Simulation summary

crystal & system & method & remark & N 1s core-level binding energy (CLBE, from the surface's pre-adsorption vacuum level, aligned to one measured peak) [eV] & N 1s binding energy shift relative to the substrate peak [eV] \\
\hline
amorphous Si3N4 with 4.3 F and 4.3 NH per nm² & surface N atom (bonded to N and 2 Si; 3.3 Å below the adsorbate-free surface's top heavy atom) beside adsorbed atomic O, coverage 0.86 per nm² & HSE06 ΔSCF on r²SCAN+rVV10 geometries & its lab check passed, but had no case like this; one small patch, and a learned potential made the glass; the surface is metastable, as it has a lower form; a bond of the surface opens & 404.19 & 1.28 \\
GaN(10-10) with 1 ML of NH2 on Ga and 1 ML of H on N (1 ML = one per top-layer atom of that element) & N atom (in C6H18HfN3; bonded to 2 C and Hf; one of 3 alike) of the adsorbed product of the step N-H* + Hf(NMe2)4 → N-Hf(NMe2)3* + HNMe2, surface coverage 1.01 nm⁻² & HSE06 ΔSCF on r²SCAN+rVV10 geometries & its lab check passed, but had no case like this; the product may have lower forms & 401.49 & 0.31 \\